DFT results

tetragonal BaO2, uniaxial [100] strain of -1% by PBEsol → hole effective mass mh* harmonically averaged over directions 2.685 m_e, total energy per atom referenced to zero strain 0.583 meV atom⁻¹, σ_uniaxial (tensile > 0) -1.000 GPa
2H-CuInO2 [P63/mmc] by PBEsol (remark: doubtful) → mean clamped-ion dielectric constant 5.513, static refractive index n(0) averaged over directions 2.348
HfZr2SiO8 [Amm2] by PBEsol → volume 10.6 A^3/atom
Cs2PdI6 [I4/mmm] by r2SCAN → electron band mass 0.14 m_e
Hf3Zr3N4 [Cm] by PBE → calculated E_gap 0.00 eV
Cr2PtSe2Te4 [P3m1], (0001) in-plane biaxial strain of +3% by rev-vdW-DF2 → density of states N(E) averaged over approximately EF ± 0.2 eV 0.468 states/eV per atom, spin polarisation in the vicinity of the Fermi level 36.63 %, largest local spin magnetic moment μ_spin 2.889 μ_B, total energy per atom referenced to zero strain 13.35 meV atom⁻¹, direction-averaged in-plane stress σip (positive for tension) 2.842 GPa
GaAlN2 [P3m1], +1.5% shear strain between [0001] and [1-100] by PBE → mean NN distance 1.925 Å, shortest center-to-vertex distance in the N coordination polyhedron 1.910 Å, d_max from N to its first coordination shell 1.987 Å
Pb4SSe2Te [Pmm2] by HSEsol → calculated minimum direct band gap 0.536 eV
GaVO4 [Cmmm] by PBEsol → calculated minimum direct band gap 0.400 eV
MgO, (111) in-plane biaxial strain of +1.5% by PBEsol → total (electronic + ionic) dielectric constant 10.8 [expt.: unstrained MgO (Fm-3m): static permittivity = 9.6 (298 K, dc)]
In3AlSb3As [Pmmm], uniaxial [100] strain of +1.6% by PBE → d_max from Al to its first coordination shell 2.947 Å, avg. transverse strain εT -0.622 %
defect stannite ZnGa2Se4 [I-42m] by LDA → electron band mass 0.10 m_e